Q: What does r2SCAN meta-GGA give for CaY (R-3m)?
A: The reflectance (450 nm) is 54 %, the reflectance (550 nm) is 59 %, the reflectance (633 nm) is 63 % and the reflectance (650 nm) is 63 %.

Task: estimate the r2SCAN shifted to the HSE06 gap result for RbK2AgF4 (Cmcm, orthorhombic).
Answer: refractive index at 589 nm (along a) 1.48, refractive index at 589 nm (along b) 1.48 and refractive index at 589 nm (along c) 1.47

Q: What does r2SCAN meta-GGA give for MgBe2F6 (C2/c, monoclinic)?
A: The volume is 10.9 Å³ per atom.

Task: estimate the r2SCAN+rVV10 result for Bi3OTe3 (P6_3/m, hexagonal).
Answer: wavelength (dip in reflectance) 660 nm and reflectance (dip in reflectance) 55 %

Q: What does r2SCAN meta-GGA give for Sr3In2Si2 (Immm, orthorhombic)?
A: The unscreened plasma energy of free electrons is 2.41 eV, the least unscreened plasma energy over polarisations is 0.91 eV, the lowest plasmon is 0.69 eV, the interband onset is 0.70 eV, the width of clear window above plasmon is 0.01 eV and the sunlight absorbed by an opaque piece is 58 %.

Task: estimate the r2SCAN+rVV10 result for C14H15NO (P-1, triclinic).
Answer: electron density of states mass 5.7 m_e, effective density of conduction states at 300 K 3.4e+20 per cm³, distance to the next conduction band 0.03 eV, hole mass 6.2 m_e, hole density of states mass 8.4 m_e and effective density of valence states at 300 K 6.1e+20 per cm³

Q: What does r2SCAN meta-GGA give for Hf3Rh4Al8 (Fm-3m)?
A: The states at Fermi level with spin-orbit coupling is 0.27 per eV per atom and the cohesive energy with spin-orbit coupling is 5.39 eV/atom.

Q: What does r2SCAN+rVV10 give for Zn3Sb2(NH3)12S8·2NH3 (P-1)?
A: The electrons per atom (filled shells, Zn 3d) is 10, the band centre from the valence band top (filled shells, Zn 3d) is -4.99 eV, the electrons per atom (filled shells, Sb 5s) is 1.3, the band centre from the valence band top (filled shells, Sb 5s) is -10.37 eV, the electrons per atom (filled shells, Sb 5p) is 2.5 and the band centre from the valence band top (filled shells, Sb 5p) is -5.46 eV.